Compound, Space group, Case, Theory, Remark, Result, experimental value
TaNbN2, "Pmm2, orthorhombic", "Pmm2 ordering, 17% unlike pairs", DFT (LDA), -, DOS near E_F (about ±0.4 eV) 0.096 states/eV per atom, -
GeS2, "Pa-3, cubic", -, DFT-PBE, -, DOS near E_F (about ±0.4 eV) 0.455 states/eV per atom, -
FeGeSi, "Fmmm, orthorhombic", -, DFT (LDA), -, DOS near E_F (about ±0.4 eV) 0.441 states/eV per atom; max. atomic spin moment m_s 1.243 μ_B, -
PtS2, "Pa-3, cubic", -, optB88-vdW, -, DOS near E_F (about ±0.4 eV) 0.719 states/eV per atom; G_H 45.37 GPa; VRH-averaged elastic modulus E 122.4 GPa; ΔE vs. 1T structure 249.7 meV atom⁻¹; Poisson's ratio (Voigt–Reuss–Hill average) 0.348; longitudinal acoustic velocity (polycrystalline average) 4.856 km/s, -
Fe8CuNi3, "P-3m1, trigonal", -, DFT (r2SCAN), -, DOS near E_F (about ±0.4 eV) 0.832 states/eV per atom; spin polarization P close to the Fermi level -67.75 %; max. atomic spin moment m_s 2.921 μ_B, -
Ti4GeSi7, "C2, monoclinic", uniaxial strain ε = +3% along [001], DFT-PBEsol, "doubtful: the average over energy may be far from the value at the Fermi level itself, and can even change the other way", DOS near E_F (about ±0.4 eV) 0.357 states/eV per atom, -
HfZr2CN2, C2, +3.6% uniaxial strain along [010], LAK, -, DOS near E_F (about ±0.4 eV) 0.260 states/eV per atom, -
PdO8ICl, "R3, rhombohedral", -, r²SCAN+rVV10, doubtful, DOS near E_F (about ±0.4 eV) 0.490 states/eV per atom, -
Nb5MoC3B3, "P3m1, trigonal", under an applied pressure of 7.5 GPa, BLYP, -, DOS near E_F (about ±0.4 eV) 0.435 states/eV per atom, -
HfTi5N6, P2/m, -2.4% biaxial strain in the (001) plane, DFT-PBEsol, -, DOS near E_F (about ±0.4 eV) 0.376 states/eV per atom; total energy per atom referenced to zero strain 20.04 meV atom⁻¹; average of the two in-plane principal stresses (tension taken as positive) -14.04 GPa, -
Au2In6Sn, P-3m1, -2.4% biaxial strain in the (0001) plane, DFT-PBEsol, doubtful, DOS near E_F (about ±0.4 eV) 0.346 states/eV per atom; total energy per atom referenced to zero strain 8.684 meV atom⁻¹, -
L12 Pt3Mn, "Pm-3m, cubic", alternating spin-up and spin-down (110) planes, DFT-PBE, -, DOS near E_F (about ±0.4 eV) 0.847 states/eV per atom; max. atomic spin moment m_s 3.789 μ_B; ΔE vs. FM start 19.73 meV per Mn atom, "Pt3Mn (Cu3Au type, Pm-3m): ordered moment = 3.64 μB (for Mn)"
HfTiNbN3, "Cmcm, orthorhombic", -, DFT-PBE, -, DOS near E_F (about ±0.4 eV) 0.422 states/eV per atom, -
MnFe2Co8Ni, "Cmm2, orthorhombic", ε_biax = -1.2% in the (001) plane, DFT-PBE, -, DOS near E_F (about ±0.4 eV) 1.191 states/eV per atom; spin polarization P close to the Fermi level -41.47 %; max. atomic spin moment m_s 2.822 μ_B; total energy per atom referenced to zero strain 2.254 meV atom⁻¹; average of the two in-plane principal stresses (tension taken as positive) -2.704 GPa, -
HfTa3O8, R-3, at 3 GPa, DFT-PBEsol, -, DOS near E_F (about ±0.4 eV) 0.631 states/eV per atom, -
NbTi3O8, "P2/m, monoclinic", -, DFT-PBEsol, doubtful, DOS near E_F (about ±0.4 eV) 0.319 states/eV per atom, -
Cd2TeSe, "P4mm, tetragonal", -, r²SCAN+rVV10, -, DOS near E_F (about ±0.4 eV) 0.149 states/eV per atom, -
TiV2NbO8, "Cmmm, orthorhombic", -, DFT-PBEsol, -, DOS near E_F (about ±0.4 eV) 0.449 states/eV per atom; spin polarization P close to the Fermi level 90.60 %; max. atomic spin moment m_s 1.317 μ_B, -
TaWTi6C8, "P2/m, monoclinic", -, LAK, -, DOS near E_F (about ±0.4 eV) 0.230 states/eV per atom, -
Nb4CN3, "Cm, monoclinic", -, PBE+rVV10L, -, DOS near E_F (about ±0.4 eV) 0.340 states/eV per atom, -
Cr2CN, R-3m, spins alternating (11-20) planes, DFT (LDA), -, DOS near E_F (about ±0.4 eV) 0.897 states/eV per atom; max. atomic spin moment m_s 1.370 μ_B; energy referenced to the state obtained from a ferromagnetic (FM) initial guess 30.46 meV per Cr atom, -
Zr3Mo2WN6, "P3m1, trigonal", -, DFT-PBEsol, -, DOS near E_F (about ±0.4 eV) 0.386 states/eV per atom, -
Hf3MoNb2N6, P-3m1, -, TPSS, -, DOS near E_F (about ±0.4 eV) 0.383 states/eV per atom, -
NbSiC2, "P3m1, trigonal", -, DFT-PBE, -, DOS near E_F (about ±0.4 eV) 0.414 states/eV per atom, -
Zn6B2C3O3, "Pmm2, orthorhombic", -, LAK, -, DOS near E_F (about ±0.4 eV) 0.168 states/eV per atom, -
MnFe3Ge8, C222, -, DFT-PBE, -, DOS near E_F (about ±0.4 eV) 0.510 states/eV per atom; spin polarization P close to the Fermi level -20.89 %; max. atomic spin moment m_s 1.265 μ_B, -
Ti2IrNiSi2, P21/m, +0.75% uniaxial strain along [001], DFT (r2SCAN), "doubtful: the average over energy may be far from the value at the Fermi level itself, and can even change the other way", DOS near E_F (about ±0.4 eV) 0.611 states/eV per atom, -
FeGe2, Fmmm, "+2% biaxial strain in the (001) plane, other dimensions held", DFT-PBE, -, DOS near E_F (about ±0.4 eV) 0.447 states/eV per atom; max. atomic spin moment m_s 1.425 μ_B, "unstrained FeGe2 (I4/mcm): ordered moment = 1 μB (for Fe, 4.2 K, approximate)"
Ag2InGaTe4, "Aem2, orthorhombic", -, DFT-PBE, -, DOS near E_F (about ±0.4 eV) 0.113 states/eV per atom; energy relative to the ordered I-4 structure 30.95 meV atom⁻¹, -
Co6AsP, "C2, monoclinic", ε_biax = -1.5% in the (010) plane, DFT-PBEsol, -, DOS near E_F (about ±0.4 eV) 1.105 states/eV per atom; spin polarization P close to the Fermi level -48.41 %; max. atomic spin moment m_s 1.331 μ_B; total energy per atom referenced to zero strain 4.572 meV atom⁻¹; average of the two in-plane principal stresses (tension taken as positive) -4.600 GPa, -
simple cubic Sn, -, -, DFT-PBE, -, DOS near E_F (about ±0.4 eV) 0.586 states/eV per atom, -
Si2CGe, "P3m1, trigonal", ε_biax = +0.5% in the (0001) plane, DFT (LDA), -, DOS near E_F (about ±0.4 eV) 0.178 states/eV per atom, -